Calculations on LiPu₂Br₆ [P-31m] with r2SCAN+rVV10 yield a total magnetic moment per atom of 1.22 μB/atom.